First-principles data

RPBE//rev-vdW-DF2 gives the reaction Rh(cod)(Cp)* → Rh(cod)* + (Cp)* on Rh(111) precovered with 7.6 CO per nm² (1.57 nm² cell, cod: 1,5-cyclooctadiene) (remark: the path may rise further; any barrier to entering the layer is left out; only an estimate, as no saddle converged) an apparent activation barrier, referenced to the gas-phase reactant of 0.55 eV. ωB97M-V//ωB97X-D3(BJ) predicts that the ligand redistribution MoH<sub>3</sub>Cl(g) + SiH<sub>4</sub>(g) → MoH<sub>4</sub>(g) + SiH<sub>3</sub>Cl(g) (remark: not checked against measurements) has a ΔH<sub>r</sub>(T = 298 K) of 70.2 kJ/mol, a Gibbs free energy of reaction at 100 °C and 1 bar of 71.2 kJ/mol, a Gibbs free energy of reaction at 200 °C and 1 bar of 71.5 kJ/mol, a Gibbs free energy of reaction at 300 °C and 1 bar of 71.8 kJ/mol and a Gibbs free energy of reaction at 400 °C and 1 bar of 72.1 kJ/mol. r²SCAN ΔSCF on r²SCAN+rVV10 geometries predicts that an F atom (bonded to B) of intact adsorbed BF3 on fluorinated monoclinic HfO<sub>2</sub>(001) with 7.6 × 10¹⁴ bridging F atoms/cm² (coverage 0.95 per nm²) (remark: not checked against measurements; one of several forms of this termination; the surface is metastable, as it has a lower form) has a F 1s binding energy shift relative to F bonded to B in gas-phase BF<sub>3</sub> of -2.82 eV, an initial-state contribution to the F 1s core-level shift relative to F bonded to B in gas-phase BF<sub>3</sub> of -1.32 eV and a F 1s core-level shift minus its initial-state part, relative to F bonded to B in gas-phase BF<sub>3</sub> of -1.50 eV. r²SCAN+rVV10 gives the reaction O-H* + TiCl4 → O-TiCl3* + HCl (first ligand exchange) on MgO(111) hydroxylated to 13.1 bridging OH per nm² (0.91 nm² cell) (remark: this method missed its lab check on barriers; a lower path may exist; the path was followed in a higher electronic state; the saddle may be that of another motion) a barrier height with respect to an intermediate of 0.21 eV, a saddle-point energy relative to the separated reactants of -0.36 eV, a barrier for the back reaction of the adsorbed products of 1.71 eV and an overall reaction barrier, maximum energy rise from any state to a subsequent state, including product desorption of 0.46 eV. r²SCAN ΔSCF on r²SCAN+rVV10 geometries predicts that a surface Ir atom (bonded to 9 Ir, and to Mo of the adsorbate; 0.2 Å above the adsorbate-free surface's top heavy atom; one of 2 alike) beside the adsorbed product of the step MoCl4* → MoCl3* + Cl* (earlier: MoCl5 dissociates at its bond to Cl) on pristine iridium (111) substrate (coverage 0.98 per nm²) (remark: its lab check passed, but had no case like this; the product may have lower forms) has an Ir 4f7/2 binding energy (referenced to the Fermi level, calibrated to one measured line) of 60.67 eV, an Ir 4f7/2 chemical shift referenced to the substrate's own Ir 4f7/2 line of -0.14 eV, an initial-state part of BE(Ir 4f7/2) − BE(substrate Ir 4f7/2) of -0.28 eV and a final-state contribution to the Ir 4f7/2 core-level shift relative to the substrate peak of 0.14 eV. HSE06 hybrid DFT gives the point defect Cu<sub>Y</sub> in cubic Y<sub>2</sub>O<sub>3</sub> (Ia-3, No. 206) (charge +1, spin 1/2, on the Y site with 6 O at a mean 2.28 Å, about C1 symmetry, nucleus: Y with 6 O at 2.21 to 2.44 Å, 2.33 Å from the atom with the most spin) a spin density integrated over the atom's Voronoi cell of -0.007 electrons, a s-projected spin magnetization within the atom's PAW sphere of -0.001 electrons, a site-projected net spin of p character (PAW sphere) of -0.005 electrons, a d contribution to the site's PAW-sphere spin magnetisation of -0.008 electrons and a f-projected spin magnetization within the atom's PAW sphere of 0.001 electrons. r2SCAN meta-GGA gives an In atom (neighbours O at 2.07, 2.12, 2.15, 2.16 and 2.44 Å; H at 2.07 Å; nearest metal Zn at 3.00 Å; 2.07 Å from the defect) at an O vacancy with one H 2.3 Å away (charge 0; as H on metal; the missing O was bonded to 2 In and 1 Ga; the metals nearest to the vacant site are Ga at 1.7 Å, In at 1.8 Å, In at 2.5 Å, Ga at 2.9 Å and Zn at 3.1 Å) in amorphous In-Ga-Zn oxide (In:Ga:Zn = 2:3:1) (remark: not checked against measurements; a learned potential made the glass; this method's Ga and In couplings were 30 to 70% too small in two measured radicals; the isotropic part lacks core polarization; this form is never the stable one in HSE06) an isotropic hyperfine constant A<sub>iso</sub> of ¹¹⁵In of 311 MHz, a weakest principal hyperfine coupling to the indium-115 nucleus of 285 MHz, a principal value of A(¹¹⁵In) with the second-largest magnitude of 287 MHz and a ¹¹⁵In hyperfine interaction along the principal axis of strongest coupling of 360 MHz. r²SCAN+rVV10 gives polar Pca2₁ orthorhombic ZrO<sub>2</sub> ((011) film at +1% biaxial strain, uniform polarization reversal through the tetragonal structure) an average anion displacement relative to the cations of 0.558 angstrom and an effective anion charge averaged over the switching path of -1.96 e. HSE06 hybrid DFT gives Hf on Si's site next to Si on N's site in beta-Si3N4 (P63/m) (in its lowest form at each charge) (remark: the supercell may bias an open shell's anisotropy; not checked against measurements) a formation energy relative to the unstrained crystal at -1.5% hydrostatic volume strain, defect charge 0 of 338 meV, a formation energy relative to the unstrained crystal at +1.5% hydrostatic volume strain, defect charge 0 of -340 meV, a formation energy at -2% (001) biaxial strain relative to the unstrained crystal, q = 0 of 714 meV, a formation energy at +2% (001) biaxial strain relative to the unstrained crystal, q = 0 of -763 meV, a formation energy at -1% strain under [100] uniaxial stress relative to the unstrained crystal, charge state 0, energetically most favourable orientation of -9 meV and a formation energy at +1% strain under [100] uniaxial stress relative to the unstrained crystal, charge state 0, energetically most favourable orientation of -175 meV. optB86b-vdW on r²SCAN geometries gives the point defect Os<sub>Ti</sub> in RuTi (Pm-3m, No. 221) (remark: not checked against measurements; may not be converged with the cell's size) an Os impurity formation energy, referenced to bulk Os and bulk Ti of 2.87 eV. r²SCAN+rVV10 predicts that the reaction GeH4(g) → GeH3* + H* (dissociative adsorption; GeH3 goes to the N atom and H to the Al atom) at two bonded surface atoms (bare Al and bare N) on clean AlN(11-20) (1.07 nm² cell) (remark: its k-points omit Γ, so the gap may be too wide) has a position of the slab's highest filled level on the vacuum scale prior to the reaction step of -6.06 eV and a pre-reaction slab LUMO (vs. vacuum) of -2.03 eV. optB86b-vdW on r²SCAN geometries predicts that indium diffusing by the vacancy mechanism in MoN (Pnma, No. 62) (on Mo's site, paired with a vacancy of Mo, axes b < c < a) (remark: the same calculation in r2SCAN missed its lab check; the perfect host can distort, which makes this less sure; a structure wasn't relaxed in its final electronic state) has an E<sub>a</sub> for diffusion at constant c<sub>v</sub> of 2.50 eV.